DFT results

| Compound | Space group | Method | Result |
|---|---|---|---|
| Hf2Rh3Sn | #164 | r2SCAN meta-GGA | average Bader volume per Hf atom 12.7 Å³; average Bader volume per Rh atom 19.5 Å³; average Bader volume per Sn atom 18.9 Å³ |
| Ti4RhIr2 | #166 | r2SCAN meta-GGA | average Bader volume per Ti atom 10.2 Å³; average Bader volume per Rh atom 18.3 Å³; average Bader volume per Ir atom 27.2 Å³ |
| Cr3SeI4Cl3 | #156 | r2SCAN+U+rVV10 | average Bader volume per Cr atom 10.7 Å³; average Bader volume per Se atom 31.5 Å³; average Bader volume per I atom 39.5 Å³; average Bader volume per Cl atom 30.0 Å³ |
| LaYH2I4 | #187 | r2SCAN+rVV10 | average Bader volume per La atom 20.5 Å³; average Bader volume per Y atom 15.2 Å³; average Bader volume per H atom 8.8 Å³; average Bader volume per I atom 43.1 Å³ |
| PbZrO3 | Cm | r2SCAN meta-GGA | average Bader volume per Pb atom 21.4 Å³; average Bader volume per Zr atom 10.1 Å³; average Bader volume per O atom 13.8 Å³ |
| ScVO4 | P21/c | r2SCAN meta-GGA | average Bader volume per Sc atom 8.4 Å³; average Bader volume per V atom 6.2 Å³; average Bader volume per O atom 12.5 Å³ |
| Tl2Hg2Se2S | P-1 | r2SCAN+rVV10 | average Bader volume per Tl atom 29.9 Å³; average Bader volume per Hg atom 24.5 Å³; average Bader volume per Se atom 30.9 Å³; average Bader volume per S atom 25.5 Å³ |
| RbFe2Br6 | C2 | r2SCAN+U+rVV10 | average Bader volume per Rb atom 29.7 Å³; average Bader volume per Fe atom 13.6 Å³; average Bader volume per Br atom 40.6 Å³ |
| PrPt3B | P4mm | r2SCAN meta-GGA | average Bader volume per Pr atom 17.2 Å³; average Bader volume per Pt atom 19.6 Å³; average Bader volume per B atom 7.0 Å³ |
| C16H14O6 | #32 | r2SCAN+rVV10 | average Bader volume per C atom 9.0 Å³; average Bader volume per H atom 5.6 Å³; average Bader volume per O atom 15.7 Å³ |
| Sr4MgRh3O12 | #229 | r2SCAN meta-GGA | average Bader volume per Sr atom 15.9 Å³; average Bader volume per Mg atom 4.3 Å³; average Bader volume per Rh atom 9.8 Å³; average Bader volume per O atom 12.2 Å³ |
| HfZr2AgN | P4/mmm | r2SCAN meta-GGA | average Bader volume per Hf atom 16.6 Å³; average Bader volume per Zr atom 15.7 Å³; average Bader volume per Ag atom 27.6 Å³; average Bader volume per N atom 12.2 Å³ |
| BaLaAgSi3 | #69 | r2SCAN meta-GGA | average Bader volume per Ba atom 26.1 Å³; average Bader volume per La atom 24.4 Å³; average Bader volume per Ag atom 24.6 Å³; average Bader volume per Si atom 23.8 Å³ |
| CeFe2Cl8 | C2/m | r2SCAN+U+rVV10 | average Bader volume per Ce atom 18.3 Å³; average Bader volume per Fe atom 12.7 Å³; average Bader volume per Cl atom 31.7 Å³ |
| Pd6PtZn | #225 | r2SCAN meta-GGA | average Bader volume per Pd atom 15.0 Å³; average Bader volume per Pt atom 16.7 Å³; average Bader volume per Zn atom 11.2 Å³ |
| Ti3PdAu | #107 | r2SCAN meta-GGA | average Bader volume per Ti atom 13.9 Å³; average Bader volume per Pd atom 19.7 Å³; average Bader volume per Au atom 21.8 Å³ |
| CaPu2Te4 | #122 | r2SCAN+rVV10 | average Bader volume per Ca atom 14.6 Å³; average Bader volume per Pu atom 22.6 Å³; average Bader volume per Te atom 37.8 Å³ |
| TlBaBiBr6 | #163 | r2SCAN+rVV10 | average Bader volume per Tl atom 33.4 Å³; average Bader volume per Ba atom 29.1 Å³; average Bader volume per Bi atom 21.9 Å³; average Bader volume per Br atom 43.3 Å³ |
| Pt(HF2)F4 | #12 | r2SCAN+rVV10 | average Bader volume per Pt atom 11.2 Å³; average Bader volume per H atom 0.8 Å³; average Bader volume per F atom 14.0 Å³ |
| K3CuF6 | P21/c | r2SCAN meta-GGA | average Bader volume per K atom 19.3 Å³; average Bader volume per Cu atom 7.0 Å³; average Bader volume per F atom 15.8 Å³ |
| MgTi2Al2 | P4/mbm | r2SCAN meta-GGA | average Bader volume per Mg atom 7.3 Å³; average Bader volume per Ti atom 14.8 Å³; average Bader volume per Al atom 25.1 Å³ |
| Cs2PaI6 | Fm-3m | r2SCAN+rVV10 | average Bader volume per Cs atom 42.5 Å³; average Bader volume per Pa atom 22.0 Å³; average Bader volume per I atom 51.9 Å³ |
| Y2Mo2Ge2C | #12 | r2SCAN meta-GGA | average Bader volume per Y atom 15.2 Å³; average Bader volume per Mo atom 17.6 Å³; average Bader volume per Ge atom 23.0 Å³; average Bader volume per C atom 14.8 Å³ |
| MnICl3 | #14 | r2SCAN+U+rVV10 | average Bader volume per Mn atom 10.0 Å³; average Bader volume per I atom 43.0 Å³; average Bader volume per Cl atom 27.9 Å³ |